- CaHfBr6 (P-31m): r2SCAN+rVV10 shifted to the HSE06 gap onset of direct absorption at 1 per μm 3.97 eV, theoretical onset above band gap 0.23 eV, onset of direct absorption at 10 per μm 4.49 eV, direct absorption at 589 nm 0.00 per μm, efficiency of an ideal solar cell 0.5 μm thick by direct absorption 0.0 %